Computed values

r²SCAN predicts that a film with its surfaces parallel to the (100) planes of PdSi (ca. 11 Å thick, outermost silicon exchanged for aluminum) has a WF of 4.29 eV.
GGA-PBEsol predicts that La₃ScO₆ [R3, rhombohedral] has an E_form of -3.49 eV atom⁻¹.